Simulation summary

formula, symmetry, functional, remark, result
Ta3MoP6O24, R3, r²SCAN+U shifted to the HSE06 gap, -, "calculated absorption edge offset above Eg 0.05 eV; E_onset (direct absorption, α = 10/μm) 4.57 eV; direct absorption coefficient at 589 nm 0.00 per μm; photovoltaic efficiency limit of a 0.5 μm film from direct optical transitions 9.1 %"
RuBiSe, P21/c, r²SCAN shifted to the HSE06 gap, -, "calculated absorption edge offset above Eg 0.09 eV; E_onset (direct absorption, α = 10/μm) 1.30 eV; direct absorption coefficient at 589 nm 40 per μm; photovoltaic efficiency limit of a 0.5 μm film from direct optical transitions 27.9 %"
titanium trisulfide (TiS3), Cmcm, r²SCAN+rVV10 shifted to the HSE06 gap, -, "calculated absorption edge offset above Eg 0.62 eV; E_onset (direct absorption, α = 10/μm) 1.81 eV; photovoltaic efficiency limit of a 0.5 μm film from direct optical transitions 17.5 %"
NiRaAtO6, C2, r²SCAN+U shifted to the HSE06 gap, -, "calculated absorption edge offset above Eg 0.01 eV; E_onset (direct absorption, α = 10/μm) 3.13 eV; direct absorption coefficient at 589 nm 0.00 per μm; photovoltaic efficiency limit of a 0.5 μm film from direct optical transitions 17.6 %"
NpHgCsS3, Cmcm, r²SCAN+rVV10 shifted to the HSE06 gap, -, "calculated absorption edge offset above Eg 0.80 eV; E_onset (direct absorption, α = 10/μm) 2.53 eV; direct absorption coefficient at 589 nm 0.67 per μm; photovoltaic efficiency limit of a 0.5 μm film from direct optical transitions 20.5 %"
Ac2ReO5, I4/m, r²SCAN shifted to the HSE06 gap, -, "calculated absorption edge offset above Eg 0.05 eV; E_onset (direct absorption, α = 10/μm) 3.95 eV; direct absorption coefficient at 589 nm 0.00 per μm; photovoltaic efficiency limit of a 0.5 μm film from direct optical transitions 13.7 %"
Sn2PbRb2Se4, C2/m, r²SCAN+rVV10 shifted to the HSE06 gap, -, "calculated absorption edge offset above Eg 0.11 eV; E_onset (direct absorption, α = 10/μm) 1.90 eV"
PmTeCl, P4/nmm, r²SCAN+rVV10 shifted to the HSE06 gap, 4f levels left out, "calculated absorption edge offset above Eg 0.34 eV; E_onset (direct absorption, α = 10/μm) 2.70 eV; direct absorption coefficient at 589 nm 2.8 per μm; photovoltaic efficiency limit of a 0.5 μm film from direct optical transitions 23.5 %"
NiAsO4, I41md, r²SCAN+U shifted to the HSE06 gap, -, "calculated absorption edge offset above Eg 0.19 eV; E_onset (direct absorption, α = 10/μm) 1.63 eV; direct absorption coefficient at 589 nm 30 per μm; photovoltaic efficiency limit of a 0.5 μm film from direct optical transitions 26.5 %"
Ag2GeTe3, Cc, r²SCAN+rVV10 shifted to the HSE06 gap, -, "calculated absorption edge offset above Eg 0.02 eV; E_onset (direct absorption, α = 10/μm) 0.98 eV; direct absorption coefficient at 589 nm 27 per μm; photovoltaic efficiency limit of a 0.5 μm film from direct optical transitions 14.1 %"
Pu2YRb3S6, C2/m, r²SCAN+rVV10 shifted to the HSE06 gap, -, "calculated absorption edge offset above Eg 0.05 eV; E_onset (direct absorption, α = 10/μm) 3.43 eV; direct absorption coefficient at 589 nm 0.00 per μm; photovoltaic efficiency limit of a 0.5 μm film from direct optical transitions 7.9 %"
2H-tungsten disulfide, -, r²SCAN+rVV10 shifted to the HSE06 gap, -, "calculated absorption edge offset above Eg 0.67 eV; E_onset (direct absorption, α = 10/μm) 2.39 eV; direct absorption coefficient at 589 nm 0.00 per μm; photovoltaic efficiency limit of a 0.5 μm film from direct optical transitions 11.2 %"
Mg2PSe, Cm, r²SCAN shifted to the HSE06 gap, -, "calculated absorption edge offset above Eg 0.67 eV; E_onset (direct absorption, α = 10/μm) 3.64 eV; direct absorption coefficient at 589 nm 0.26 per μm; photovoltaic efficiency limit of a 0.5 μm film from direct optical transitions 11.1 %"
Sn2CaK2S4, C2/m, r²SCAN+rVV10 shifted to the HSE06 gap, -, "calculated absorption edge offset above Eg 0.08 eV; E_onset (direct absorption, α = 10/μm) 2.29 eV; direct absorption coefficient at 589 nm 6.4 per μm; photovoltaic efficiency limit of a 0.5 μm film from direct optical transitions 27.3 %"
Co3NiCs2F12, C2/m, r²SCAN+U shifted to the HSE06 gap, -, "calculated absorption edge offset above Eg 0.78 eV; E_onset (direct absorption, α = 10/μm) 3.10 eV; direct absorption coefficient at 589 nm 0.00 per μm; photovoltaic efficiency limit of a 0.5 μm film from direct optical transitions 10.3 %"
Pa2IBr8, C2/m, r²SCAN+rVV10 shifted to the HSE06 gap, -, "calculated absorption edge offset above Eg 0.00 eV; E_onset (direct absorption, α = 10/μm) 0.84 eV; direct absorption coefficient at 589 nm 0.18 per μm; photovoltaic efficiency limit of a 0.5 μm film from direct optical transitions 11.4 %"